First-principles data

At the PBEsol ΔSCF on r²SCAN+rVV10 geometries level, a surface Rh atom (bonded to 9 Rh, and to S of the adsorbate; 0.1 Å above the adsorbate-free surface's top heavy atom; one of 3 alike) beside adsorbed atomic S on pristine rhodium (111) substrate (coverage 1.01 per nm²) shows a Rh 3d5/2 binding energy (referenced to the Fermi level, calibrated to one measured line) of 307.04 eV and a Rh 3d5/2 chemical shift referenced to the substrate's own Rh 3d5/2 line of -0.18 eV.